We ran transition-state theory on HSE06-D3(BJ)//r2SCAN+rVV10 with a CCSD(T) cluster correction on the reaction O-Si(OH)(OEt)2* + H2O → O-Si(OH)2(OEt)* + EtOH (co-reactant's ligand exchange; following O-H* + Si(OEt)4 → O-Si(OEt)3* + EtOH and then O-Si(OEt)3* + H2O → O-Si(OH)(OEt)2* + EtOH; the grafted Si is bonded to one O of the surface) on α-cristobalite SiO2(101) slab with 4.9 single Si–OH groups per square nanometer of surface (computational cell spanning 1.63 nm^2) (remark: r2SCAN+rVV10 missed its lab check on barriers; a higher saddle may lie on the way) and found that its base-10 logarithm of the forward reaction rate (s⁻¹ per vacant site) for the gaseous reactant at 1 Torr and 100 °C is -8.1, its base-10 logarithm of the forward reaction rate (s⁻¹ per vacant site) for the gaseous reactant at 1 Torr and 200 °C is -6.2, its base-10 logarithm of the forward reaction rate (s⁻¹ per vacant site) for the gaseous reactant at 1 Torr and 300 °C is -5.0, its base-10 logarithm of the forward reaction rate (s⁻¹ per vacant site) for the gaseous reactant at 1 Torr and 400 °C is -4.1, its log10(k/s⁻¹) from the adsorbed state at 100 °C is -6.2 and its log10(k/s⁻¹) from the adsorbed state at 200 °C is -2.4. When the reaction H(g) + SiH2Cl* → SiH2* + HCl(g) (abstraction by a radical) at a surface Si atom on otherwise H-saturated 4H-SiC(0001) (H on an adjacent Si, 0.98 nm² surface cell) is calculated with transition-state theory on RPBE//r2SCAN+rVV10 (remark: r2SCAN+rVV10 missed its lab check on barriers), the log₁₀ of the rate of crossing the barrier from the gas, per free site, in s⁻¹, at p = 1 Torr and T = 1100 °C is 4.5, the log₁₀ of the rate of crossing the barrier from the gas, per free site, in s⁻¹, at p = 1 Torr and T = 1350 °C is 4.7 and the log₁₀ of the rate of crossing the barrier from the gas, per free site, in s⁻¹, at p = 1 Torr and T = 1600 °C is 4.8. We ran transition-state theory on HSE06-D3(BJ)//r2SCAN+rVV10 on the reaction H2O(g) → OH* + H* (dissociative adsorption) at two atoms of one trimer (bare As and bare As) on clean (111)B surface of InAs with 2×2 reconstruction (1.92 nm² simulation cell) (remark: r2SCAN+rVV10 missed its lab check on barriers) and found that its log₁₀ of the rate of crossing the barrier from the gas, per free site, in s⁻¹, at p = 1 Torr and T = 400 °C is -7.0, its log₁₀ of the rate of crossing the barrier from the gas, per free site, in s⁻¹, at p = 1 Torr and T = 550 °C is -5.2, its log₁₀ of the rate of crossing the barrier from the gas, per free site, in s⁻¹, at p = 1 Torr and T = 700 °C is -3.9, its log10(k/s⁻¹) from the adsorbed state at 400 °C is 0.0 and its log10(k/s⁻¹) from the adsorbed state at 550 °C is 2.0. We ran transition-state theory on RPBE//r2SCAN+rVV10 on the reaction O-AlMeCl* + H2O → O-AlCl(OH)* + CH4 (co-reactant's ligand exchange; following O-H* + AlMe2Cl → O-AlMeCl* + CH4; the grafted Al is bonded to two O and one OH of the surface) on hydroxylated monoclinic ZrO2(001), with 7.5 bridging OH per nm² (1.07 nm² cell) (remark: r2SCAN+rVV10 missed its lab check on barriers; a higher saddle may lie on the way; the barrier may be largely the molecule's release from another site) and found that its base-10 logarithm of the forward reaction rate (s⁻¹ per vacant site) for the gaseous reactant at 1 Torr and 200 °C is -3.4, its base-10 logarithm of the forward reaction rate (s⁻¹ per vacant site) for the gaseous reactant at 1 Torr and 300 °C is -2.5, its base-10 logarithm of the forward reaction rate (s⁻¹ per vacant site) for the gaseous reactant at 1 Torr and 400 °C is -1.8, its log10(k/s⁻¹) from the adsorbed state at 100 °C is 2.7, its log10(k/s⁻¹) from the adsorbed state at 200 °C is 4.8 and its log10(k/s⁻¹) from the adsorbed state at 300 °C is 6.2.